DFT results

[DFT-LDA] S1 Sb2 Te2, two-dimensional (2D) nanosheet, +1.5% biaxial strain in its plane (remark: doubtful): CBM depth below vacuum = 4.4 eV
[LAK] ordered Mo₀.₂₅W₀.₇₅Se₂, two-dimensional (2D) nanosheet, +2% biaxial strain in its plane: CBM depth below vacuum = 4.0 eV
[PBEsol0] B1 P1, two-dimensional (2D) nanosheet: CBM depth below vacuum = 3.9 eV
[DFT-LDA] S1 Se1 W1, two-dimensional (2D) nanosheet, +1.6% biaxial strain in its plane (remark: doubtful): CBM depth below vacuum = 4.4 eV
[PBE+U] Br4 Cr4 O1 S3, two-dimensional (2D) nanosheet (remark: doubtful): CBM depth below vacuum = 5.3 eV
[HSE06@PBE] Bi1 Ge1 Sb1 Te4, two-dimensional (2D) nanosheet (remark: doubtful): CBM depth below vacuum = 4.0 eV
[HSE] Pt1 Te2, two-dimensional (2D) nanosheet: CBM depth below vacuum = 4.0 eV
[HSE06@PBE] Ga6 S3 Se2 Te1, two-dimensional (2D) nanosheet, +1.6% uniaxial strain along a shortest lattice vector (remark: doubtful): CBM depth below vacuum = 3.9 eV
[GGA-PBE] Al1 N1, two-dimensional (2D) nanosheet, -1.6% biaxial strain in its plane: CBM depth below vacuum = 2.3 eV
[WC] WS2, sheet, +1% biaxial strain in its plane: CBM depth below vacuum = 4.0 eV
[r²SCAN] Br4 Fe1 Mn1, two-dimensional (2D) nanosheet, +2% uniaxial strain in its plane, at right angles to a shortest lattice vector: CBM depth below vacuum = 4.7 eV
[HSE] BiI3, sheet: CBM depth below vacuum = 3.9 eV
[HSEsol] ordered Sn₀.₅Ge₀.₅F₄, two-dimensional (2D) nanosheet, on the lattice of TiSnF8: CBM depth below vacuum = 6.3 eV
[DFT-LDA] Se2 Sn1, two-dimensional (2D) nanosheet: CBM depth below vacuum = 5.4 eV
[r²SCAN] As1 Ge1 Se1, two-dimensional (2D) nanosheet: CBM depth below vacuum = 3.7 eV
[HSE] ordered Hf₀.₅Zr₀.₅Se₂, two-dimensional (2D) nanosheet, -3% uniaxial strain along a shortest lattice vector: CBM depth below vacuum = 5.0 eV
[PBE+D3(BJ)] Hf1 S2, two-dimensional (2D) nanosheet: CBM depth below vacuum = 5.1 eV
[GGA-PBE] S4 Sn1 Ti1, two-dimensional (2D) nanosheet, +1% biaxial strain in its plane: CBM depth below vacuum = 6.3 eV
[rev-vdW-DF2] Mo1 Se3 Te1 W1, two-dimensional (2D) nanosheet (remark: doubtful): CBM depth below vacuum = 4.1 eV
[PBEsol+SOC] Cd1 H2 O2, two-dimensional (2D) nanosheet, +2% biaxial strain in its plane: CBM depth below vacuum = 2.2 eV
[HSE] Bi2 Se1 Te2, two-dimensional (2D) nanosheet: CBM depth below vacuum = 4.1 eV
[PBE+SOC] S1 Se1 Zr1, two-dimensional (2D) nanosheet: CBM depth below vacuum = 5.1 eV
[PBE+rVV10L] BiSbTe3, sheet: CBM depth below vacuum = 4.5 eV
[PW91] ordered In₀.₅Ga₀.₅S, two-dimensional (2D) nanosheet (remark: doubtful): CBM depth below vacuum = 4.4 eV